Computed values

When a sheet of WSSe in Pnnm (2 layers) is calculated with PET-OMAD-S+D3(BJ) (machine-learned potential), the cleavage energy is 0.96 J m-2.
We ran rVV10 on a two-dimensional structure of trigonal Lu2CAt2 in P-3m1 (1L) and found that its cleavage energy is 0.38 J m-2.
We ran HSE06+D3 on a two-dimensional structure of monoclinic indium sulphide (In2S3) in Cm (N = 2 layers) and found that its cleavage energy is 0.23 J m-2.
We ran rev-vdW-DF2 on a two-dimensional structure of trigonal PtSSe in P-3m1 (1L) and found that its cleavage energy is 0.40 J m-2.
When a two-dimensional structure of monoclinic Mo2SeTe3 in Cm (N = 3 layers) is calculated with rVV10, the cleavage energy is 0.48 J m-2.
We ran PET-OMAD-S+D3(BJ) (machine-learned potential) on a two-dimensional structure of monoclinic Al2Se5 in C2/m (1L) and found that its cleavage energy is 0.50 J m-2.
When a two-dimensional structure of orthorhombic Sn2ZnO3 in Pmmn (1L) is calculated with MACE-MPA-0+D3(BJ) (machine-learned potential), the cleavage energy is 0.34 J m-2.
When a two-dimensional structure of monoclinic SbVS4 in P2/m (1L) is calculated with r2SCAN+D3(BJ), the cleavage energy is 0.33 J m-2.
We ran HSE06+D3 on a two-dimensional structure of trigonal TiP2O6F2 in P-3m1 (N = 3 layers) and found that its cleavage energy is 0.20 J m-2.
We ran DFT (LDA) on a sheet of PtPdSe4 in C2/m (2 layers) and found that its cleavage energy is 0.64 J m-2.
When a two-dimensional structure of monoclinic diarsenic trioxide (As2O3) in P21 (N = 2 layers) is calculated with rVV10, the cleavage energy is 0.36 J m-2.
We ran rVV10 on a two-dimensional structure of monoclinic Hf2SnSe5Te in Cm (1L) and found that its cleavage energy is 0.36 J m-2.
When a two-dimensional structure of Ti2CF2 MXene (1L) is calculated with r2SCAN+D3(BJ), the cleavage energy is 0.49 J m-2.
When a two-dimensional structure of orthorhombic HoSI in Pmmn (1L) is calculated with r2SCAN+D3(BJ), the cleavage energy is 0.26 J m-2.
When a two-dimensional structure of monoclinic MgPb2I6 in C2/m (N = 2 layers) is calculated with MACE-MPA-0+D3(BJ) (machine-learned potential), the cleavage energy is 0.19 J m-2.
When a two-dimensional structure of trigonal CdAt2 in P-3m1 (1L) is calculated with r2SCAN+D3(BJ), the cleavage energy is 0.21 J m-2.